Simulation summary

Within DFT (r2SCAN), t-ZrO2:Mg (P42/nmc) with 6.25% Mg on the cation sublattice and 3.12% charge-compensating V_O on the O sublattice (epitaxially strained to the (111) plane of the polar phase at +2% biaxial strain, in its own lowest-energy orientation, single Zr30Mg2O62 SQS) (remark: not checked against measurements; the tetragonal cell is distorted, and is tetragonal only on average) is found to have a shortest axis of the pseudocubic unit cell of 5.122 Å, an intermediate axis length of the pseudocubic unit cell of 5.128 Å and a longest pseudocubic axis of 5.228 Å.

Within DFT (PBEsol), tetragonal (P42/nmc) HfO2 with Al on 6.25% of the cation sites and P on 6.25% of the cation sites (stress-free, one quasi-random Hf28Al2P2O64 cell) (remark: not checked against measurements; the tetragonal cell is distorted, and is tetragonal only on average) is found to have a shortest axis of the pseudocubic unit cell of 5.014 Å, an intermediate axis length of the pseudocubic unit cell of 5.049 Å and a longest pseudocubic axis of 5.176 Å.

Within r²SCAN+rVV10, non-polar orthorhombic (Pbcn) HfO2 with In on 6.25% of the cation sites and Ta on 6.25% of the cation sites (stress-free, one quasi-random Hf28In2Ta2O64 cell) (remark: not checked against measurements) is found to have a shortest axis of the pseudocubic unit cell of 4.891 Å, an intermediate axis length of the pseudocubic unit cell of 5.203 Å and a longest pseudocubic axis of 5.720 Å.

Within r²SCAN+rVV10, (Al, Ta)-codoped t-Hf0.5Zr0.5O2 (P42/nmc) with dopants on 6.25% and 6.25% of cation sites, respectively (epitaxially strained to the (001) plane of the polar phase at +2% biaxial strain, in its own lowest-energy orientation, single Hf14Zr14Al2Ta2O64 SQS) (remark: not checked against measurements; the tetragonal cell is distorted, and is tetragonal only on average) is found to have a shortest axis of the pseudocubic unit cell of 5.013 Å, an intermediate axis length of the pseudocubic unit cell of 5.098 Å and a longest pseudocubic axis of 5.357 Å.

Within DFT (PBEsol), t-ZrO2:Mg (P42/nmc) with 3.12% Mg on the cation sublattice and 1.56% charge-compensating V_O on the O sublattice (epitaxially strained to the (001) plane of the polar phase at -1% biaxial strain, in its own lowest-energy orientation, single Zr31MgO63 SQS) (remark: not checked against measurements) is found to have a shortest axis of the pseudocubic unit cell of 4.998 Å, an intermediate axis length of the pseudocubic unit cell of 5.082 Å and a longest pseudocubic axis of 5.195 Å.

Within DFT (PBEsol), P21/c-phase ZrO2 with 12.5% of the cation sites taken by Gd and 6.25% of the anion sites taken by F (fully relaxed, single Zr28Gd4O60F4 SQS) (remark: not checked against measurements) is found to have a shortest axis of the pseudocubic unit cell of 5.199 Å, an intermediate axis length of the pseudocubic unit cell of 5.237 Å and a longest pseudocubic axis of 5.350 Å.

(Lu, Nb)-codoped t-HfO2 (P42/nmc) with dopants on 3.12% and 3.12% of cation sites, respectively (fully relaxed, single Hf30LuNbO64 SQS) was studied in DFT (PBEsol) (remark: not checked against measurements), where its shortest axis of the pseudocubic unit cell equals 5.047 Å, its intermediate axis length of the pseudocubic unit cell equals 5.051 Å and its longest pseudocubic axis equals 5.172 Å.

Al-substituted Pbca HfO2 (antipolar orthorhombic), Al/(all cations) = 6.25%, compensating O vacancy site fraction = 1.56% (epitaxially strained to the (001) plane of the polar phase at +2% biaxial strain, in its own lowest-energy orientation, single Hf30Al2O63 SQS) was studied in r²SCAN+rVV10 (remark: not checked against measurements), where its shortest axis of the pseudocubic unit cell equals 4.900 Å, its intermediate axis length of the pseudocubic unit cell equals 5.098 Å and its longest pseudocubic axis equals 5.327 Å.

Si:Hf0.5Zr0.5O2, monoclinic P21/c, with Si on 6.25% of cation sites and uncompensated V_O on 3.12% of O sites (fully relaxed, single Hf15Zr15Si2O62 SQS) was studied in DFT (PBEsol) (remark: not checked against measurements), where its shortest axis of the pseudocubic unit cell equals 5.105 Å, its intermediate axis length of the pseudocubic unit cell equals 5.117 Å and its longest pseudocubic axis equals 5.317 Å.

Within DFT (PBEsol), P42/nmc-phase ZrO2 with 6.25% La and 6.25% Al cation substitution, compensated by vacancies on 3.12% of the O sites (fully relaxed, single Zr28La2Al2O62 SQS) (remark: not checked against measurements; the tetragonal cell is distorted, and is tetragonal only on average) is found to have a shortest axis of the pseudocubic unit cell of 5.103 Å, an intermediate axis length of the pseudocubic unit cell of 5.108 Å and a longest pseudocubic axis of 5.161 Å.

Within DFT-LDA, orthorhombic antipolar ZrO2 (space group No. 61, Pbca) containing titanium on 6.25% of its cation sites (epitaxially strained to the (111) plane of the polar phase at +1% biaxial strain, in its own lowest-energy orientation, single Zr30Ti2O64 SQS) (remark: not checked against measurements) is found to have a shortest axis of the pseudocubic unit cell of 4.995 Å, an intermediate axis length of the pseudocubic unit cell of 5.034 Å and a longest pseudocubic axis of 5.219 Å.

Within DFT (PBEsol), monoclinic (P21/c) HfO2 with Sr on 6.25% of the cation sites and compensating vacancies on 3.12% of the O sites (clamped to the polar phase's (111) plane at +2% biaxial strain, in its own lowest orientation, one quasi-random Hf30Sr2O62 cell) (remark: not checked against measurements) is found to have a shortest axis of the pseudocubic unit cell of 4.982 Å, an intermediate axis length of the pseudocubic unit cell of 5.149 Å and a longest pseudocubic axis of 5.299 Å.